Computed values

DFT-r2SCAN run on Mo3Ru2Ni intermetallic (P-6m2), neutral Ru vacancy defect, calculated in a cell of 54 atoms finished: average outward relaxation of the first-neighbor shell around the defect = -0.009 angstrom, maximum host-atom displacement = 0.062 angstrom
DFT-r2SCAN run on platinum zinc silicide Pt7ZnSi2 (I4/mmm), neutral Zn antisite on the Pt site (12-fold site), calculated in a cell of 30 atoms finished: average outward relaxation of the first-neighbor shell around the defect = -0.026 angstrom, maximum host-atom displacement = 0.074 angstrom